| Formula | Space group | System | Functional | Remark | Result |
|---|---|---|---|---|---|
| clean (-111)-oriented monoclinic HfO2 surface | - | F atom (bonded to Hf of the surface; F-surface Hf 1.96 Å) of reacted NF3 (split into NO (with O from the slab, with no bond to the surface) and 3 × F (on Hf)), coverage 0.76 per nm² | r2SCAN on r2SCAN+rVV10 geometries | other products may be lower | Bader charge of F (ground state) -0.73 e; Bader charge of F (with the core hole, counting its charge) 0.02 e; adsorbate's gain of Bader electrons with the core hole (which overstates the charge transfer) 0.21 |
| amorphous Al2O3 (OH density 7.2 nm⁻²) bearing the surface product of Mo(C6H6)2 → Mo(C6H6)* + C6H6 | - | H2 adsorbed, 1.11 nm² cell | HSE06-D3(BJ)//r2SCAN+rVV10 | not checked against measurements; one patch of a glass that a learned potential made; the precursor's own reaction is doubtful; the slab has a lower form | molecular adsorption energy (negative if bound) -0.40 eV |
| a-InGaZnO4 cooled at a rate of 3 × 10¹² K/s | - | O atom (bonded to 2 In and 1 Ga; 3.29 Å from the defect) at interstitial H (charge -1; as a hydroxyl; nearest metals Ga at 2.4 Å, Ga at 2.4 Å, In at 2.6 Å, In at 2.7 Å and In at 2.9 Å) | HSE06 on r2SCAN geometries | such values missed their lab check; a learned potential made the glass; metals trap two of the electrons, and in HSE06 such forms are almost never as stable as charge +1 | quadrupole coupling C_Q of ¹⁷O 5.74 MHz |
| gas-phase dissociative ionization e⁻ + GaH3(NMe3) → GaH2(NMe3) + H⁺ + 2 e⁻ | - | - | ωB97M-V//ωB97X-D3(BJ) | not checked against measurements | thermochemical threshold energy at 0 K 17.03 eV |
| adlayer of atomic P on Si-terminated MnP-type RhSi(011) (axes b < a < c) | - | 1.58 nm² cell | RPBE//rev-vdW-DF2 | not checked against measurements | mean formation energy per adsorbate (0.6 per nm², against PH3(g) and H2(g)) -0.57 eV; mean formation energy per adsorbate (2.5 per nm², against PH3(g) and H2(g)) -0.61 eV; mean formation energy per adsorbate (7.6 per nm², against PH3(g) and H2(g)) -0.33 eV; mean formation energy per adsorbate (10.1 per nm², against PH3(g) and H2(g)) -0.32 eV; mean formation energy per adsorbate (12.6 per nm², against PH3(g) and H2(g)) -0.24 eV; mean formation energy per adsorbate (13.9 per nm², against PH3(g) and H2(g)) -0.19 eV |
| otherwise clean Ge(001)-2×1 | - | reaction H* + H* → H2(g) (recombinative desorption) at neighbouring atoms of two dimers in one row (Ge-H and Ge-H), 2.56 nm² cell | transition-state theory on rev-vdW-DF2//r2SCAN+rVV10 | r2SCAN+rVV10 missed its lab check on barriers | log10 of the rate constant of crossing the barrier in s⁻¹ (300 °C) 3.0; log10 of the rate constant of crossing the barrier in s⁻¹ (400 °C) 4.5; log10 of the rate constant of crossing the barrier in s⁻¹ (500 °C) 5.7 |
| diamond cubic Si | Fd-3m | W on Si's site | r²SCAN | the spin is unsure | unpaired electrons (charge 0) 2; unpaired electrons (charge -1) 1; local moment on the W atom (charge 0, in its PAW sphere) 1.54 μB; local moment on the W atom (charge -1, in its PAW sphere) 0.77 μB |
| O vacancy in the vicinity of the a-In3GaZn2O8/a-HfO2 interface | - | 0.1 Å into the amorphous HfO2 from interface 1, total charge +1, reaction: H in the O vacancy → the vacancy + H on a nearby anion | HISS | one path at one site in one model; not checked against measurements | forward barrier 1.53 eV |
| free pair of neutral lithium and krypton atoms | - | lowest electronic state found | scalar-relativistic r2SCAN | - | energy of the next electron configuration found above the lowest (0.1 Å apart) 0.56 eV; energy of the next electron configuration found above the lowest (0.2 Å apart) 0.83 eV; energy of the next electron configuration found above the lowest (0.25 Å apart) 0.64 eV; energy of the next electron configuration found above the lowest (0.3 Å apart) 0.56 eV; energy of the next electron configuration found above the lowest (0.35 Å apart) 0.66 eV; energy of the next electron configuration found above the lowest (0.4 Å apart) 0.87 eV |
| H2 adsorbed on the clean Si-Co-Si-terminated CoSi2(111) surface | - | coverage 0.91 per nm², reacted: split into 2 × H (on Co and Si), 1 H-H bond opened | vdW-DF2 | not checked against measurements; other products may be lower | reactive adsorption energy from the gas (negative if exothermic) -0.04 eV |
| TiN(111), with a full layer of O in the places of the next N, and H on one O in three | - | reaction Mo(cht)(CO)3 → Mo(cht)(CO)2* + CO (Mo(cht)(CO)3 = tricarbonyl(cycloheptatriene)molybdenum), 0.93 nm² cell | r2SCAN+rVV10 | - | Bader charge of the reacting O atom at the transition state -1.31 e; Bader charge of the reacting Mo atom at the transition state 1.41 e; Bader charge of the reacting C atom at the transition state 1.05 e |
| K2Cs | P63/mmc, No. 194 | r2SCAN structure | GGA-PBEsol | - | mean Fermi velocity 5.31 ×10⁵ m/s |
| clean (100) surface of copper | - | reaction BuSH → SH* + C4H9* (BuSH = butanethiol), 1.01 nm² cell, gas at 10 Pa | transition-state theory on optB88-vdW//r2SCAN+rVV10 | r2SCAN+rVV10 missed its lab check on sticking probabilities; with estimated vibrations | log10 of the rate constant of the reaction from the adsorbed state in s⁻¹ (250 °C) 4.0 |
| clean (110) surface of molybdenum | - | reaction GaCl3 → GaCl2* + Cl* at a full inhibitor layer of aniline (bound by aniline → C6H6N* + ½ H2; 2.6 per nm²), 1.54 nm² cell | optB88-vdW//r2SCAN+rVV10 | not checked against measurements; from a constrained structure, not a true saddle; the inhibitors move aside, over an unknown barrier | transition-state energy (relative to the separated reactants) -1.05 eV; activation barrier (from the adsorbed state) 0.42 eV |
| Si0.5Ge0.5(100) surface with OH on the Si atom and H on the Ge atom of every dimer, on alternating sides of the dimer row | - | etch step (*Ge)(*GeH)(*Si)Si(OH) + HF(g) + HF(g) → (*Ge)(*GeH)SiF(OH) + *SiH + HF(g) (HF breaking the Si-Si back bond, with a second HF as the proton's relay), at the Si that starts bonded to O at 1.66, Si at 2.36, Ge at 2.40 and Ge at 2.47 Å, whose 2.36 Å bond breaks, 1.22 nm² cell | RPBE//r2SCAN+rVV10 | r2SCAN+rVV10 missed its lab check on barriers; one random arrangement of the alloy | activation barrier (from the adsorbed state) 1.61 eV; transition-state energy (relative to the separated reactants) 0.91 eV; reverse barrier (from the adsorbed products) 1.55 eV |
| intermediate in the aqueous cleavage of the Ge-O bond of GeH2(SiH3)-OH (a cluster model of SiGe) by acid hydrolysis with H3O⁺ | - | 3 further explicit waters, etchant at 1 mol/L, associative path; at this point: adduct | ωB97M-V/SMD//B3LYP-D4 | - | Ge-O Wiberg bond order (bond to the leaving group) 0.18; intrinsic atomic orbital charge on the central Ge 0.62 e; intrinsic atomic orbital charge on the leaving O -0.73 e |
| pristine Ru(0001) slab | - | band of the wag of NH2 bonded to two Ru (one mode per cell) at the reacting site after the step NH3 → NH2* + H* (NH3 dissociates at a bond to H), 1.0 nm² cell | r2SCAN+rVV10 | not checked against measurements; the product may have lower forms | infrared intensity (per cell, field normal to the surface) 0.1 km/mol |
| Sn substituting for Ru at the Σ5 (310)[001] symmetric tilt grain boundary in RuAl with the CsCl structure | - | one solute atom per 0.84 nm² | GGA-PBEsol | not checked against measurements | Rice-Wang change in the work of separation per solute atom (negative if embrittling) (solute at its most stable site on either fracture surface) -2.57 eV |
| hydroxylated α-cristobalite SiO2(101) (single silanols, 4.9 OH/nm²) | - | C atom (in C8H21HfO4; bonded to 2 H, O and C; C-O 1.42 Å, C-C 1.51 Å; one of 3 alike) of reacted Hf(OEt)4 (turned into C8H21HfO4 (with H from the slab, on O)), coverage 0.61 per nm² | r2SCAN+rVV10 | other products may be lower | bond length C-H 1.10 Å; height above the adsorbate-free surface's top heavy atom 1.3 Å |
| CH3NC(CH3)NCH2(ads) on Ni(111) | - | - | rev-vdW-DF2 | this method missed its lab check on binding energies | harmonic free energy of adsorption at 10 Pa (200 °C) -1.14 eV; harmonic free energy of adsorption at 10 Pa (300 °C) -0.85 eV; harmonic free energy of adsorption at 10 Pa (400 °C) -0.55 eV |
| free pair of neutral arsenic and lanthanum atoms | - | lowest electronic state found, spin-unrestricted | scalar-relativistic ωB97M-V | unlike r2SCAN's | net number of unpaired spins (0.7 Å apart) 2; net number of unpaired spins (1.5 Å apart) 0.00 |
| dissociation of adsorbed AlCl2F into adsorbed AlCl2 and F on the Al/Co-terminated CoAl(110) surface | - | - | optB88-vdW//rev-vdW-DF2 | this method puts whole depositions too far uphill | reaction energy (each species adsorbed separately) 0.63 eV |
| second intermediate in the aqueous cleavage of the Si-O bond of Si(C3H7)(OH)2-OSiH3 (a cluster model of a low-k film or a silane's monolayer) by HF with H3O⁺ | - | 3 further explicit waters, etchant at 1 mol/L, its parts already together, associative path; at this point: adduct | ωB97M-V/SMD//B3LYP-D4 | - | Si-O Wiberg bond order (bond to the leaving group) 0.28; intrinsic atomic orbital charge on the central Si 1.82 e; intrinsic atomic orbital charge on the leaving O -0.83 e; Si-F Wiberg bond order (new bond) 0.54 |
| 4H-SiC | P63mc | Ge migration by the vacancy mechanism, path: the lowest for long-range travel within one plane, on Si's site, paired with a vacancy of Si, charge -2 | r²SCAN | the pair may not be bound; not checked against measurements | migration barrier 3.09 eV |